When Sr₂NiWO₆ [P4/mcc, tetragonal] is calculated with CHGNet 0.3.0 (machine-learned potential) (remark: not the ground state), the configurational energy (I4/m ordering taken as zero) is 68.48 meV atom⁻¹.